Task: estimate the scalar-relativistic r²SCAN result for an isolated pair of neutral Rb and Ir atoms (lowest electronic state found, head-on collision, by centre-of-mass energy) (remark: not checked against measurements; lacks spin-orbit coupling, which matters here).
Answer: minimum interatomic separation R_min in a collision at 1 eV 1.973 Å, minimum interatomic separation R_min in a collision at 3 eV 1.837 Å, minimum interatomic separation R_min in a collision at 10 eV 1.640 Å, minimum interatomic separation R_min in a collision at 30 eV 1.430 Å and minimum interatomic separation R_min in a collision at 100 eV 1.175 Å